Simulation summary

amorphous InGaZnO4 (cooled at 270 K/ps), In atom (bonded to 5 O; to 6 O without the defect; 2.32 Å from the defect) at an O vacancy (charge 0; the missing O was bonded to 1 In and 2 Ga; nearest metals Ga at 1.4 Å, Ga at 1.5 Å, In at 2.3 Å, In at 3.3 Å and In at 3.7 Å) by LAK on r2SCAN geometries (remark: such values missed their lab check, which had only other elements; a learned potential made the glass; includes a lasting rearrangement of the glass; the sign means little, as η is near 1) → ¹¹⁵In C_Q 127 MHz